rev-vdW-DF2 run on Zn₃SiSe in P3m1, No. 156, free-standing 2D crystal, 1 layer finished: DOS near E_F (about ±0.2 eV) = 0.280 states/eV per atom
r²SCAN+rVV10 run on Ti₃Sn in Cmcm, No. 63 finished: DOS near E_F (about ±0.2 eV) = 0.838 states/eV per atom
GGA-PBE run on fcc Pd(110), 12.3 Å film finished: DOS near E_F (about ±0.2 eV) = 2.239 states/eV per atom
vdW-DF-cx run on CuRu3 in Pm-3m, (111) surface, 8.6 Å film finished: DOS near E_F (about ±0.2 eV) = 1.721 states/eV per atom, spin polarisation in the vicinity of the Fermi level = 5.79 %, maximum spin magnetic moment on a single atom = 0.323 Bohr magnetons
GGA-PBEsol run on KFe₂As₂ in I4/mmm, No. 139 finished: DOS near E_F (about ±0.2 eV) = 0.824 states/eV per atom, spin polarisation in the vicinity of the Fermi level = -64.01 %, maximum spin magnetic moment on a single atom = 0.859 Bohr magnetons
DFT-LDA run on AgNiSn₂(101̄0) in P3̄m1, No. 164, 14.3 Å film (remark: doubtful: the k-mesh, or the interpolation on it, may be too coarse) finished: DOS near E_F (about ±0.2 eV) = 0.565 states/eV per atom
GGA-PBE run on HfZr2CN2 in P-3m1 finished: DOS near E_F (about ±0.2 eV) = 0.278 states/eV per atom
revPBE run on MnCo2Pd in P4mm, (110) surface, 7.8 Å film finished: DOS near E_F (about ±0.2 eV) = 0.864 states/eV per atom, spin polarisation in the vicinity of the Fermi level = -51.16 %, maximum spin magnetic moment on a single atom = 3.903 Bohr magnetons
DFT-LDA run on B1 InAs(001), 14.4 Å film finished: DOS near E_F (about ±0.2 eV) = 0.649 states/eV per atom
GGA-PBE run on Sc2Pt3Si2 in Pbam, (010) surface, 13.1 Å film finished: DOS near E_F (about ±0.2 eV) = 0.397 states/eV per atom
r²SCAN run on Co₃Ru(0001) in P6₃/mmc, No. 194, 6.0 Å film finished: DOS near E_F (about ±0.2 eV) = 1.045 states/eV per atom, spin polarisation in the vicinity of the Fermi level = -42.01 %, maximum spin magnetic moment on a single atom = 1.869 Bohr magnetons
DFT-LDA run on B2 MgY in Pm-3m, (110) surface, 10.8 Å film finished: DOS near E_F (about ±0.2 eV) = 1.193 states/eV per atom
GGA-PBE run on K, slab cut parallel to the (110) plane, about 11 Å thick, with Mg for the outermost K finished: DOS near E_F (about ±0.2 eV) = 0.911 states/eV per atom
r²SCAN run on NiAuCu₂In₂(112̄0) in P3m1, No. 156, 4.4 Å film finished: DOS near E_F (about ±0.2 eV) = 0.429 states/eV per atom
GGA-PBE run on bcc Fe in Im-3m, (110) surface, 5.9 Å film finished: DOS near E_F (about ±0.2 eV) = 1.179 states/eV per atom, spin polarisation in the vicinity of the Fermi level = -10.12 %, maximum spin magnetic moment on a single atom = 2.518 Bohr magnetons
GGA-PBEsol run on VTaC₂, slab cut parallel to the (112̄0) plane, about 9 Å thick ({110} on the underlying cubic axes), with Hf for the outermost V finished: DOS near E_F (about ±0.2 eV) = 0.481 states/eV per atom
rev-vdW-DF2 run on MoReS₂Te₂(110) in Imm2, No. 44, 15.3 Å film finished: DOS near E_F (about ±0.2 eV) = 0.320 states/eV per atom
WC run on CoB(010) in Pnma, No. 62, 9.1 Å film (remark: doubtful) finished: DOS near E_F (about ±0.2 eV) = 0.272 states/eV per atom
GGA-PBEsol run on AuS in P6₃mc, No. 186 finished: DOS near E_F (about ±0.2 eV) = 0.697 states/eV per atom, Fermi-surface average of v_F = 4.652 10⁵ m/s
r²SCAN+SOC run on HfZrC₂(110) in P4/mmm, No. 123, 7.0 Å film finished: DOS near E_F (about ±0.2 eV) = 0.151 states/eV per atom
GGA-PBE run on TaNbCN(112̄0) in R3m, No. 160, 4.7 Å film finished: DOS near E_F (about ±0.2 eV) = 0.630 states/eV per atom
GGA-PBEsol run on TiClF(112̄0) in P6₃/mmc, No. 194, 6.1 Å film finished: DOS near E_F (about ±0.2 eV) = 0.702 states/eV per atom, spin polarisation in the vicinity of the Fermi level = 9.50 %, maximum spin magnetic moment on a single atom = 0.694 Bohr magnetons
DFT-LDA run on Ta in Im-3m finished: DOS near E_F (about ±0.2 eV) = 1.383 states/eV per atom, Fermi-surface average of v_F = 5.884 10⁵ m/s
GGA-PBE run on TiCd(100) in P4/nmm, No. 129, 7.2 Å film finished: DOS near E_F (about ±0.2 eV) = 1.378 states/eV per atom